diamond cubic Si (space group Fd-3m, no. 227), zinc-germanium pair (ZnSi–GeSi), charge -1, spin 1/2, about Cs symmetry, nucleus: Si with 4 Si at 2.36 Å, 5.91 Å from the atom with the most spin, mean of 2 alike / DD-PBE0 on HSE06 geometries (remark: sensitive to the k-mesh; the isotropic part lacks core polarization) / isotropic hyperfine interaction with the ²⁹Si nucleus: -6.48 MHz / b(²⁹Si) (A∥ = a + 2b): -1.86 MHz